When AgCuCd (Imma) is calculated with PW91, the volume is 17.2 Å³ per atom.